Calculated properties

When an O atom (in C9H17HfN2O3; bonded to 2 O) of the adsorbed product of the step O-Hf(C5H5)(NMe2)2* + O3 → O-Hf(C5H5)(NMe2)(NMeCH2-OOOH)* (earlier: HfCp(NMe2)3 binds at O-H and loses NMe2 as HNMe2) on hydroxylated monoclinic HfO2(-111), with 2.3 terminal OH and 2.3 bridging OH per nm² (coverage 0.76 per nm²) is calculated with r²SCAN+rVV10 (remark: the product may have lower forms), the min. O-O bond distance is 1.40 Å, the O-O bond length (max) is 1.45 Å and the z coordinate relative to the highest non-hydrogen atom of the slab without adsorbate is 1.7 Å.

We ran LAK + Boltzmann transport with a constant mean free path on Ru2Si (ruthenium silicide) in Pnma, orthorhombic (r2SCAN-relaxed structure, b < a < c) (remark: the same calculation in r2SCAN missed its lab check) and found that its nH(295 K) from the magnitude of the mean Hall coefficient is 7.25 ×10²² cm⁻³ and its μ_Hall/ℓ (T = 295 K, MFP ℓ in nm) is 0.694 cm² V⁻¹ s⁻¹.